Compound  Case  Theory  Remark  Result
hydroxylated α-cristobalite SiO$_{2}$(101) (single silanols, 4.9 OH/nm²)  reaction O-Sn(tBu)(NMe2)2* + H2O → O-Sn(tBu)(NMe2)(OH)* + HNMe2 (co-reactant's ligand exchange; following O-H* + Sn(tBu)(NMe2)3 → O-Sn(tBu)(NMe2)2* + HNMe2; the grafted Sn is bonded to one O of the surface), 1.63 nm² cell  RPBE//r2SCAN+rVV10  not checked against measurements  adsorption energy before reaction (negative if bound) -0.28 eV; reaction energy (from the separated reactants to the separated products) -0.57 eV; reaction energy (from the separated reactants to the separated products, at the best site found) -0.78 eV; reaction energy (from the separated reactants to the adsorbed products, before desorption) -0.22 eV; desorption energy of the gaseous product -0.35 eV
(110) surface of silicon with every outermost atom terminated by a single hydrogen atom  etch step (*Si)(*SiH)2Si• + BCl3(g) → (*Si)(*SiH)2SiCl + BCl2(g) (the dangling bond taking Cl from BCl3), 1.25 nm² cell  HSE06-D3(BJ)//r2SCAN+rVV10  not checked against measurements  adsorption energy before reaction (negative if bound) -0.37 eV; reaction energy (from the separated reactants to the separated products) 0.86 eV; reaction energy (from the separated reactants to the adsorbed products, before desorption) 0.56 eV; desorption energy of the gaseous product 0.31 eV
Ge(111), with one Br on each top Ge atom  etch step (*Ge)3GeBr + HF(g) → (*Ge)2GeBrF + *GeH (HF breaking the Ge-Ge back bond), 1.25 nm² cell  HSE06-D3(BJ)//r2SCAN+rVV10  not checked against measurements  adsorption energy before reaction (negative if bound) -0.17 eV; reaction energy (from the separated reactants to the product, at the best site found) 1.41 eV
NH$_{2}$/NH-terminated β-Si$_{3}$N$_{4}$(0001) (6.0 NH$_{2}$/nm², 6.0 NH/nm²)  etch step (*N)ZrF3 + HCl(g) → *NH + ZrClF3(g) (HCl breaking the last Zr-N back bond; once the site has reacted with 2 HF; Zr in place of the reacting Si atom; the site also has a dative bond to *NH2), 1.50 nm² cell  HSE06-D3(BJ)//r2SCAN+rVV10  not checked against measurements; a lower adsorbed state, with the proton already passed, may exist  adsorption energy before reaction (negative if bound) -0.37 eV